Formula	Space group	Functional	Remark	Result
AuSr2P	P2_1/m	HSE06+SOC	-	undoped electrical conductivity over relaxation time along the best-conducting direction at 600 K 0.00026 ×10¹⁸ per Ω m s; undoped electrical conductivity over relaxation time along the best-conducting direction at 900 K 0.020 ×10¹⁸ per Ω m s; σ2/τ (undoped, 600 K) 5.8e-05 ×10¹⁸ per Ω m s; σ2/τ (undoped, 900 K) 0.0055 ×10¹⁸ per Ω m s; undoped electrical conductivity normalised by relaxation time τ (third principal axis, 600 K) 5.5e-05 ×10¹⁸ per Ω m s; undoped electrical conductivity normalised by relaxation time τ (third principal axis, 900 K) 0.0045 ×10¹⁸ per Ω m s
Au4Cr	I4/m	DFT-r2SCAN	-	principal component of the electric field gradient at the gold site -2.84 ×10²¹ V/m²; quadrupole asymmetry parameter for gold 0.75
a-SiO2/predominantly crystalline HfO2 with an oxide dipole layer of W	-	r2SCAN with HSE06's opening	a learned potential made the glass	calculated VBM-to-CBM gap of the slab 3.535 eV
Cu3Ta7O19	P63/m	r2SCAN+SOC	The undoped crystal's own electrons and holes change the coefficient by 10 μV/K or more up to 10¹⁸ per cm³ at 900 K, and the second set's often at heavier doping and lower temperature too. Those values hang on the gap, and on giving electrons and holes the same relaxation time. r2SCAN usually makes a gap too narrow. In the DFT code and without spin-orbit coupling, HSE06 gives these bands a gap of 2.45 eV	intrinsic σ/τ at 600 K 2.6e-05 ×10¹⁸ per Ω m s